Computed values

PET-MAD-S 1.6 (machine-learned potential) predicts that a (001)-oriented surface of tin disulfide (SnS2) (space group No. 227) (5.3 Å thick film) has an E_surf of 0.39 J/m2.
WC predicts that the (100) ordered Ge0.5SiSn0.5C surface (space group No. 119) (5.2 Å thick film) (remark: doubtful: it includes the strain energy of another functional's geometry) has an E_surf of 1.47 J/m2.
r2SCAN+rVV10 gives the (0001) A-lanthana surface (6.2 Å thick film) (remark: doubtful: it includes the strain energy of another functional's geometry) an E_surf of 0.97 J/m2.
PBEsol predicts that a (001)-oriented surface of gold diantimonide (AuSb2) (space group No. 205) (10.2 Å thick film) (remark: doubtful: it includes the strain energy of another functional's geometry) has an E_surf of 0.55 J/m2.
PBEsol gives the (11-20) AgCuCl2 surface (space group No. 156) (3.9 Å thick film) (remark: doubtful: it includes the strain energy of another functional's geometry) an E_surf of 0.09 J/m2.
PBE predicts that the (11-20) MoSiC2 surface (space group No. 186) (7.8 Å thick film) has an E_surf of 1.82 J/m2.
PET-OMAD-S (machine-learned potential) predicts that the (0001) Ni3Sn-type MoRh3 surface (8.7 Å thick film) has an E_surf of 2.35 J/m2.
PBE gives the (110) B3 aluminum antimonide surface (6.6 Å thick film) an E_surf of 0.58 J/m2.
r2SCAN predicts that the (11-20) PbCdSSe surface (space group No. 160) (8.0 Å thick film) (remark: doubtful: it includes the strain energy of another functional's geometry) has an E_surf of 0.20 J/m2.
PET-OMAD-S (machine-learned potential) predicts that the (11-20) surface of SnSiC2 (space group P3m1) (6.7 Å film) has an E_surf of 1.75 J/m2.
PBE predicts that the (0001) Pt2Si3 surface (space group No. 194) (6.0 Å thick film) has an E_surf of 1.15 J/m2.
revTPSS gives the (11-20) ordered Mg0.5Hg0.5Te surface (space group No. 160) (6.9 Å thick film) (remark: doubtful: it includes the strain energy of another functional's geometry) an E_surf of 0.24 J/m2.
rigid-ion Morse (force field) predicts that the (010) ordered Mg0.5Zn0.5O surface (space group No. 12) (6.0 Å thick film) has an E_surf of 1.96 J/m2.
PBEsol+D3(BJ) gives the (11-20) RbLaF4 surface (space group No. 166) (6.2 Å thick film) an E_surf of 0.68 J/m2.
PBE predicts that the (110) VTaC2 surface (space group No. 123) (4.4 Å thick film) has an E_surf of 1.57 J/m2.
PBEsol predicts that the (100) MoRuNi surface (space group No. 12) (9.3 Å thick film) has an E_surf of 2.72 J/m2.